First-principles data

| Crystal | System | Functional | Remark | Defect level (+7/+5) above EV of a-InGaZnO₄ [eV] | Defect level (+5/-1) above EV of a-InGaZnO₄ [eV] |
|---|---|---|---|---|---|
| C replacing O, plus added H, near the interface of an amorphous SiO₂ layer on amorphous InGaZnO₄ | 2.5 Å from interface 2 on the amorphous InGaZnO₄ side | TASK | one site in one model; the glass itself may hold the carrier; the passivant doesn't stay bonded at the defect; includes a wider rearrangement of the stack; an unsure charge correction; its depth differs with its charge; the same calculation in HSE06 missed its lab check | 1.56 | 1.55 |